crystal, symmetry, functional, result
Nb2Po4OCl10, #2, r²SCAN+rVV10, volume 28.0 A^3/atom
C16H18Br2N2NiO2S4, #2, r²SCAN+rVV10 shifted to the HSE06 gap, RI at 589 nm (42° from the c axis) 1.78; real part of the refractive index at 589 nm with the electric field 15° off the b axis 1.82; n(589 nm) at 33° from the a axis 2.05